DFT results

PBEsol predicts that the (100) surface of Na2SrCoO4 (I-4) (5.7 Å film) has a valence band maximum below the vacuum level of 4.83 eV.

MS1 gives the (101) face of Rb₂TeAt₆ (I4/m, tetragonal) (6.7 Å film) a valence band maximum below the vacuum level of 5.66 eV.

HSE06 predicts that the (010) face of MgCd₂S₃ (magnesium cadmium sulfide) (Cmc2₁, orthorhombic) (3.5 Å film) has a valence band maximum below the vacuum level of 6.60 eV.

HSE06 gives the (100) surface of orthorhombic YFeO3 (Pnma) (5.5 Å film) (remark: doubtful: the run may have ended in a false, metastable or unconverged electronic or spin state) a valence band maximum below the vacuum level of 5.60 eV.

LDA gives the (010) surface of KNO2 (P21/c) (9.5 Å film) a valence band maximum below the vacuum level of 5.18 eV.

r²SCAN predicts that the (11-20) surface of RbK5P2 (P3m1) (11.3 Å film) has a valence band maximum below the vacuum level of 2.24 eV.

HLE17 predicts that the (11-20) surface of CsHSe (R3m) (8.4 Å film) has a valence band maximum below the vacuum level of 5.33 eV.

LDA predicts that the (101̄0) face of CsMgBr₃ (cesium magnesium bromide) (P6₃/mmc, hexagonal) (19.6 Å film) has a valence band maximum below the vacuum level of 5.96 eV.

HISS+SOC gives the (0001) face of Ca₃InN₃ (calcium indium nitride) (P6₃/m, hexagonal) (12.5 Å film) a valence band maximum below the vacuum level of 4.70 eV.

r²SCAN gives the (112̄0) face of PbSnTe₂ (lead tin telluride) (R3m, rhombohedral) (4.4 Å film) a valence band maximum below the vacuum level of 4.97 eV.

HISS+SOC gives the (001) face of Cs₂PdH₂ (cesium palladium hydride) (Pnnm, orthorhombic) (8.1 Å film) a valence band maximum below the vacuum level of 3.35 eV.

HSE03 gives the (010) surface of InNbO4 (P2/c) (17.4 Å film) a valence band maximum below the vacuum level of 7.81 eV.

HSE12s gives the (100) surface of KLiCrO4 (I-4) (13.8 Å film) a valence band maximum below the vacuum level of 8.00 eV.

r²SCAN gives the (001) face of Bi₃GaO₆ (bismuth gallium oxide) (P2₁/c, monoclinic) (12.2 Å film) (remark: doubtful: the cells may differ in a second way, such as a distortion that only some of them made, so their differences needn't come from the stated change) a valence band maximum below the vacuum level of 4.86 eV.

rMGGAC gives the (110) face of zinc-blende BeO (5.4 Å film) a valence band maximum below the vacuum level of 7.66 eV.

r2SCAN+D3(BJ) gives a 2D sheet of NiO₂ (nickel oxide) (P6₃mc, hexagonal) (2 layers) a valence band maximum below the vacuum level of 8.54 eV.